Computed values

DFT-r2SCAN run on Co2FeAl (Fm-3m) finished: √⟨v_F²⟩ = 8.12 10⁵ m/s, a-axis plasma frequency = 5.74 eV, intraband plasma frequency for b-axis polarisation = 5.74 eV, c-axis plasma energy ħω_p = 5.74 eV
DFT-r2SCAN run on La3Cu4 (Cmcm) finished: √⟨v_F²⟩ = 2.91 10⁵ m/s, a-axis plasma frequency = 2.79 eV, intraband plasma frequency for b-axis polarisation = 2.82 eV, c-axis plasma energy ħω_p = 2.94 eV
DFT-r2SCAN run on phi-Mn3Al10 finished: √⟨v_F²⟩ = 2.80 10⁵ m/s
DFT-r2SCAN run on La3MgAl2 (P4/mmm) finished: √⟨v_F²⟩ = 3.51 10⁵ m/s, a-axis plasma frequency = 2.52 eV, intraband plasma frequency for b-axis polarisation = 2.52 eV, c-axis plasma energy ħω_p = 3.06 eV
DFT-r2SCAN run on eta2-CuAl (C2/m) finished: √⟨v_F²⟩ = 11.04 10⁵ m/s, a-axis plasma frequency = 6.51 eV, intraband plasma frequency for b-axis polarisation = 7.15 eV, c-axis plasma energy ħω_p = 7.06 eV
DFT-r2SCAN run on Ho2Rh3In (R-3m) finished: √⟨v_F²⟩ = 4.57 10⁵ m/s, a-axis plasma frequency = 3.21 eV, intraband plasma frequency for b-axis polarisation = 3.21 eV, c-axis plasma energy ħω_p = 4.90 eV
DFT-r2SCAN run on CoAl4 (Imma) finished: √⟨v_F²⟩ = 6.20 10⁵ m/s, a-axis plasma frequency = 5.41 eV, intraband plasma frequency for b-axis polarisation = 3.33 eV, c-axis plasma energy ħω_p = 3.92 eV
DFT-r2SCAN run on Gd2LuNi9 (R-3m) finished: √⟨v_F²⟩ = 2.58 10⁵ m/s, a-axis plasma frequency = 3.09 eV, intraband plasma frequency for b-axis polarisation = 3.09 eV, c-axis plasma energy ħω_p = 2.47 eV
DFT-r2SCAN run on CaNi2Si2 (I4/mmm) finished: √⟨v_F²⟩ = 5.67 10⁵ m/s, a-axis plasma frequency = 5.48 eV, intraband plasma frequency for b-axis polarisation = 5.48 eV, c-axis plasma energy ħω_p = 5.42 eV
DFT-r2SCAN run on CsCl-type ScIr finished: √⟨v_F²⟩ = 6.92 10⁵ m/s, a-axis plasma frequency = 3.62 eV, intraband plasma frequency for b-axis polarisation = 3.62 eV, c-axis plasma energy ħω_p = 3.62 eV
DFT-r2SCAN run on HfIrZn (Cmcm) finished: √⟨v_F²⟩ = 7.17 10⁵ m/s, a-axis plasma frequency = 6.41 eV, intraband plasma frequency for b-axis polarisation = 3.53 eV, c-axis plasma energy ħω_p = 4.98 eV
DFT-r2SCAN run on Co4Al3Si (Im-3m) finished: √⟨v_F²⟩ = 6.13 10⁵ m/s